Computed values

Crystal; System; Method; Remark; Result
amorphous-phase GeO2; reaction Ge-O + NH3 → Ge-NH2 + H-O of one molecule with one Ge-O bond, at one 1.75 Å bond picked for a low transition state, with the attacked Ge bonded to 4 O, and the leaving O to 2 Ge at an angle of 160° to the bond, in the product; r2SCAN+rVV10; "a learned potential made the glass; the product is barely a minimum"; "partial charge of the attacked germanium from Bader analysis 2.42 e; q_Bader(leaving O) -1.31 e; Bader effective charge of the N atom originating from the molecule -1.35 e; QTAIM charge of the transferred H atom 0.63 e"
amorphous-phase GeS2; reaction Ge-S + H2 → Ge-H + H-S of one molecule with one Ge-S bond, at one 2.26 Å bond picked as typical, with the attacked Ge bonded to 4 S, and the leaving S to 2 Ge at an angle of 83° to the bond, before the molecule comes; r2SCAN+rVV10; a learned potential made the glass; "partial charge of the attacked germanium from Bader analysis 1.40 e; q_Bader(leaving S) -0.69 e"
amorphous GeSe; reaction Ge-Ge + HF → Ge-F + H-Ge of one molecule with one Ge-Ge bond, at one 2.5 Å bond picked as typical, with the attacked Ge bonded to 2 Se and 2 Ge, and the leaving Ge to 2 Se and 2 Ge at angles of 92°, 99° and 144° to the bond, with the molecule beside it, before it reacts; r2SCAN+rVV10; a learned potential made the glass; "partial charge of the attacked germanium from Bader analysis 0.53 e; q_Bader(leaving Ge) 0.52 e; Bader effective charge of the F atom originating from the molecule -0.80 e; QTAIM charge of the transferred H atom 0.69 e"
amorphous-phase GeSe2; reaction Ge-Se + HF → Ge-F + H-Se of one molecule with one Ge-Se bond, at one 2.44 Å bond picked for a low transition state, with the attacked Ge bonded to 2 Se, and the leaving Se to 2 Ge at an angle of 94° to the bond, before the molecule comes; r2SCAN+rVV10; a learned potential made the glass; "partial charge of the attacked germanium from Bader analysis 0.70 e; q_Bader(leaving Se) -0.53 e"